Computed values

AgAu5Si (space group P4/mmm) by r²SCAN => elastic stiffness constant C11 166 GPa, elastic stiffness constant C12 125 GPa, elastic stiffness constant C13 120 GPa, elastic stiffness constant C33 178 GPa, elastic stiffness constant C44 30.5 GPa, elastic stiffness constant C66 27.7 GPa
MgAu6 (space group P4/mmm) by r²SCAN => Au 5d electron count per atom (filled states) 9.8, occupied Au 5d band center relative to the Fermi level -4.37 eV